Simulation summary

compound  system  theory  remark  added area-specific resistance vs. the undoped boundary [fΩ m²]  RA product [fΩ m²]  mean electron reflectance with the ($\bar{2}$ $\bar{1}$3 5) grain as the incident side [%]  mean electron reflectance with the ($\bar{3}$ $\bar{3}$ 2) grain as the incident side [%]  Landauer conductance per unit cross-sectional area [×10¹⁵ S/m²]
interstitial C at the asymmetric 33.6° grain boundary (-2 -13 5)/(-3 -3 2) (Σ33) in bcc Mo  site ranked 1 of 76 from the most stable by a learned potential, 0.72 solute atoms per nm²  PBEsol + Landauer transport  the same calculation in r2SCAN missed its lab check on pure metals' clean boundaries  0.032  0.845  51.9  51.1  0.6091